Computed values

- GaN with SiO2 films on its polar faces, N atom (bonded to 1 Ge at 1.78 Å and 3 Ga at 2.04 to 2.06 Å; bonded to the added Ge; 1.3 Å into the GaN from the interface at the Ga face (0001) of GaN) at a Ga dangling bond (backed by three N) with Ge in place of the Ga (charge +2; 1.2 Å into the GaN from the interface at the Ga face (0001) of GaN) in a stack: HSE06 (remark: one small model of the interface) N IAO charge (ground state) -0.84 e
- amorphous SiO2 film on amorphous InGaZnO4, added N atom (bonded to 1 O at 1.43 Å, 1 Si at 1.83 Å and 2 In at 2.12 to 2.13 Å; 1.9 Å into the amorphous InGaZnO4 from the interface) at an O vacancy with 2 N in place of 2 O beside it (charge +2; 1.1 Å into the amorphous InGaZnO4 from the interface) in a stack: HSE06 (remark: one small model of the interface; includes a wider rearrangement of the stack; an unsure alignment) N IAO charge (ground state) -0.55 e
- Al0.25Ga0.75N with Si3N4 films on its polar faces, N atom (bonded to 2 Al at 1.83 to 1.99 Å and 2 Ga at 1.90 to 1.91 Å; 4.6 Å from the defect's centre; 1.3 Å into the Al0.25Ga0.75N from the interface at the N face (000-1) of Al0.25Ga0.75N) at an N vacancy (charge +1; 5.8 Å into the Al0.25Ga0.75N from the interface at the N face (000-1) of Al0.25Ga0.75N) in a stack: HSE06 (remark: one small model of the interface) N IAO charge (ground state) -1.01 e
- GaN with Si3N4 films on its polar faces, N atom (bonded to 3 Ga at 1.91 to 1.92 Å; 0.0 Å from the defect's centre; 1.0 Å into the GaN from the interface at the N face (000-1) of GaN) at an N dangling bond (backed by three Ga) (charge 0; spin moment 1 μB; 1.0 Å into the GaN from the interface at the N face (000-1) of GaN) in a stack: HSE06 (remark: one small model of the interface) N IAO charge (ground state) -0.60 e
- SiO2 on Si3N4, N atom (bonded to 3 Si at 1.77 to 1.81 Å; 4.6 Å from the defect's centre; 5.2 Å into the amorphous Si3N4 from the other interface) at an N vacancy (charge 0; spin moment 1 μB; 6.2 Å into the amorphous Si3N4 from the interface) in a stack: HSE06 (remark: one small model of the interface) N IAO charge (ground state) -1.09 e
- Al2O3 on GaN(0001), N atom (bonded to 4 Ga at 1.87 to 1.97 Å; 3.1 Å from the defect's centre; 1.7 Å into the GaN from the interface at the Ga face (0001) of GaN) at an N vacancy with added F (charge +2; 1.3 Å into the GaN from the interface at the Ga face (0001) of GaN) in a stack: HSE06 (remark: one small model of the interface; the glass has partly ordered) N IAO charge (ground state) -0.87 e